## one additional La atom in an amorphous SiO$_2$ network carrying one OH group per six Si atoms, charge q = +1, E$_F$ − E$_{VBM}$ = E$_g$/2, mean of the per-cell minimum-energy sites
r2SCAN+rVV10 on r2SCAN geometries results
remark: not checked against measurements; the glass is a bond-switching model
solution energy (against bulk La): -4.47 eV
solution energy (against a free La atom): -8.68 eV

## low-density amorphous SiO$_2$, one N2 molecule, most stable site in a single supercell, center 3.26 Å from the nearest unperturbed host atom, shortest guest–host distance d(N–O) = 3.17 Å
r2SCAN on r2SCAN+rVV10 geometries results
remark: not checked against measurements; the glass is a bond-switching model
solution energy (from the free gas, negative if bound): -0.09 eV

## hydrogenated amorphous silicon carbonitride (SiCN:H) with 21% H (modelled as Si46N32C26H28), one H2O molecule, at one cell's lowest site, centred 2.06 Å from the nearest atom of the undisturbed glass, closest contact H to N 1.80 Å
PBE0-D3(BJ) on r2SCAN+rVV10 geometries results
remark: not checked against measurements; the glass is a bond-switching model; for the intact gas, which may also react with the glass
solution energy (from the free gas, negative if bound): -0.82 eV

## vitreous HfO$_2$, one N2 molecule, most stable site in a single supercell, center 1.96 Å from the nearest unperturbed host atom, shortest guest–host distance d(N–O) = 2.23 Å
rev-vdW-DF2 on r2SCAN+rVV10 geometries results
remark: not checked against measurements; a learned potential made the glass; for the intact gas, which may also react with the glass
solution energy (from the free gas, negative if bound): 1.77 eV

## Ta$_4$N$_3$ (space group I4/mmm), ruthenium at the tantalum position, ordered alloy, lowest-energy inequivalent site
PBEsol on r2SCAN geometries results
remark: not checked against measurements
solution energy (against bulk Ru and bulk Ta): 2.37 eV

## TaC (space group Fm-3m), O trapped at a vacancy of Ta, O next to 5 Ta, host C displaced off the lattice sites, including the vacancy's formation, O taken from H2O with release of H2, removed Ta referred to the pure element
PBEsol on rescaled r2SCAN geometries results
remark: not checked against measurements
solution energy (without zero-point energy): 5.32 eV
solution energy (with zero-point energy from r2SCAN): 5.09 eV

## an extra Sn atom in amorphous Si3N4, charge +2, Fermi level at mid-gap, mean over cells' lowest sites
PBEsol on r2SCAN geometries results
remark: not checked against measurements; a learned potential made the glass; the guest binds to a flaw of the glass in some cells
solution energy (against bulk Sn): 2.02 eV
solution energy (against a free Sn atom): -1.55 eV

## Ir (space group Fm$\bar{3}$m), substitutional copper
r²SCAN results
remark: not checked against measurements
solution energy (against bulk Cu): 0.44 eV

## Pt_i in amorphous WN, initially placed in the largest voids and relaxed, averaged over sites
RPBE on r2SCAN geometries results
remark: not checked against measurements; a learned potential made the glass; the glass settled further at some sites
solution energy (against bulk Pt): 0.91 eV

## Ta$_2$AlC (space group P6$_3$/mmc), tungsten at the aluminum position
optB86b-vdW on r2SCAN geometries results
remark: not checked against measurements
solution energy (against bulk W and bulk Al): 1.47 eV

## hydrogenated amorphous carbon (a-C:H) with 36% H (modelled as C96H54), one CO molecule, at one cell's lowest site, centred 2.08 Å from the nearest atom of the undisturbed glass, closest contact C to H 2.25 Å
r2SCAN+rVV10 results
remark: not checked against measurements; the glass is a bond-switching model; for the intact gas, which may also react with the glass
solution energy (from the free gas, negative if bound): 0.13 eV
zero-point correction to the solution energy: 0.05 eV

## an extra Rb atom in fluorosilicate glass (SiOF) with 7% F, charge +1, Fermi level at mid-gap, mean over cells' lowest sites
r²SCAN results
remark: not checked against measurements; the glass is a bond-switching model
solution energy (against bulk Rb): -2.66 eV
solution energy (against a free Rb atom): -3.40 eV

## Mo interstitial defect in hydrogenated a-C with 36 at.% H, q = 0, ensemble mean over amorphous models, lowest-energy site in each
r²SCAN results
remark: not checked against measurements; the glass is a bond-switching model; an electronic state is unsure
solution energy (against bulk Mo): 2.13 eV
solution energy (against a free Mo atom): -3.49 eV

## Ti5Si3 (space group P63/mcm), Zn on Ti's site, the lowest of the inequivalent sites, rich limits set by the pure elements or spontaneous vacancies, ignoring other compounds
optB86b-vdW on r2SCAN geometries results
remark: not checked against measurements
solution energy (Ti-rich, Zn from bulk Zn): 1.77 eV
solution energy (Si-rich, Zn from bulk Zn): 0.53 eV

## Si$_{28}$B$_6$P$_4$O$_{75}$ model of BPSG with three B and two P for every 14 Si, one H2 molecule, most stable site in a single supercell, center 3.06 Å from the nearest unperturbed host atom, shortest guest–host distance d(H–O) = 2.73 Å
r2SCAN on r2SCAN+rVV10 geometries results
remark: not checked against measurements; the glass is a bond-switching model
solution energy (from the free gas, negative if bound): -0.06 eV

## amorphous Si$_{42}$C$_{10}$O$_{64}$ cell representing H-free SiOC with 9 at.% C, one Xe atom, most stable site in a single supercell, center 3.56 Å from the nearest unperturbed host atom, shortest guest–host distance d(Xe–O) = 3.57 Å
PBE0-D3(BJ) on r2SCAN+rVV10 geometries results
remark: not checked against measurements; the glass is a bond-switching model
solution energy (from the free gas, negative if bound): -0.44 eV